DFT-r2SCAN gives TaSb2 [C2/m, no. 12] a mean Bader basin volume (Ta) of 16.3 Å³ and a mean Bader basin volume (Sb) of 26.0 Å³.